Calculated properties

crystal & case & method & remark & electric quadrupole coupling constant C_Q of the O-17 nucleus [MHz] & η$_Q$ \\
\hline
low-density a-InGaZnO$_4$ model with ρ = 4.75 g·cm⁻³ & O atom (bonded to 2 In and 1 Zn; 2.90 Å from the defect) at interstitial H (charge +1; as a hydroxyl; nearest metals In at 2.7 Å, In at 2.8 Å, Zn at 2.9 Å, In at 3.2 Å and In at 3.6 Å) & r2SCAN meta-GGA & such values missed their lab check; a learned potential made the glass; includes a lasting rearrangement of the glass & 5.56 & 0.42 \\